Calculated properties

Compound  Symmetry  System  Theory  Remark  ΔEf(q = +1) with the Fermi energy at the VBM [eV]  ΔEf(q = 0) with the Fermi energy at the VBM [eV]
orthorhombic Ba2Si  Pnma  Ba-site La, site 4c at 0.15 0.25 0.58, in the growth that favours it most  r2SCAN with HSE06 band edges  further charges may be stable; Its formation energy is below zero at every Fermi level, so either the crystal takes up this defect in bulk, or a competing phase that would limit it isn't listed  -0.40  -0.10